Simulation summary

At the DFT-LDA level, the (100) surface of orthorhombic NiIrSi2 (No. 31) (5.2 Å thick film) shows a work function Φ of 4.9 eV.

According to DFT (PBEsol), the (110) surface of monoclinic W6C5 (No. 12) (4.4 Å thick film) has a work function Φ of 4.3 eV.